{"compound": "InGaZnO4", "space_group": "P2/m", "system": "vanadium (V, which isn't a vacancy) on Ga's site, Ga and Zn ordered in rows, charge +1, spin 1/2, about Cs symmetry, nucleus: V with 5 O at 1.71 to 2.12 Å, part of the defect and with the most spin", "method": "r²SCAN on HSE06 geometries", "atomic spin population (Voronoi partitioning) [electrons]": 0.962}
{"compound": "O-deficient, Ca-doped monoclinic Hf0.5Zr0.5O2 (P21/c), 3.12% of cation sites holding Ca and 1.56% of O sites empty for charge neutrality", "system": "epitaxially strained to the (111) plane of the polar phase at -1% biaxial strain, in its own lowest-energy orientation, single Zr16Hf15CaO63 SQS", "method": "r²SCAN+rVV10", "remark": "the monoclinic phase is strongly distorted", "mean Bader net atomic charge on calcium [e]": 1.58, "mean Bader net atomic charge on hafnium [e]": 2.72, "mean Bader net atomic charge on zirconium [e]": 2.69, "mean Bader net atomic charge on oxygen [e]": -1.36}
{"compound": "initially bare NiAl(110), after adsorbing 17.3 Br per nm²", "system": "reaction 1/2 Br2(g) → Br(surface), 0.92 nm² cell", "method": "r²SCAN+rVV10", "remark": "this method missed its lab check; a rebuilt layer, which a real surface needn't reach", "average reaction energy from zero to this coverage [eV]": -1.42, "average ΔE of reaction over the coverage range from 13.0 per nm² to the present coverage [eV]": -0.76}
{"compound": "CHNH* → HCN* + H* on W(110)", "method": "rev-vdW-DF2", "remark": "not checked against measurements", "ΔE_rxn (species adsorbed separately) [eV]": -0.79}